Computed values

initially bare Si(100), with buckled dimers (p(2×2)), after adding 13.5 F per nm², one impact of a neutral 25 eV Ar atom, incident along the normal, aimed at a point 0.1 Å from the middle of the widest gap between the top atoms, on a line that passes 1.44 Å from F 0.5 Å below the top and 0.89 Å from Si 3.5 Å below the top, slab at 0 K by PBEsol on r²SCAN geometries (remark: not checked against measurements; a longer run might end differently; one trajectory, not a mean) -> lasting energy change (of the relaxed slab and whatever left it, at rest, over the untouched slab and the free projectile) 1.92 eV
bare monoclinic HfO2(-111), one impact of a neutral 25 eV Ar atom, incident along the normal, aimed at a point 0.1 Å from the highest atom, which is O, on a line that passes 0.10 Å from O at the top and 1.82 Å from Hf 0.9 Å below the top, slab at 0 K by RPBE on r²SCAN geometries (remark: not checked against measurements; one trajectory, not a mean) -> lasting energy change (of the relaxed slab and whatever left it, at rest, over the untouched slab and the free projectile) 2.46 eV